distorted cubic TaN(100), bare, inhibitor layer of (dimethylamino)trimethylsilane (bound by SiMe3(NMe2) → SiC5H14N* + ½ H2), 1.54 nm² supercell; RPBE//r²SCAN+rVV10 (remark: r2SCAN+rVV10 missed its lab check on layers' densities and losses; its electronic state is in doubt); reaction energy per additional molecule on increasing the coverage from 0 to 0.6 nm⁻²: 0.09 eV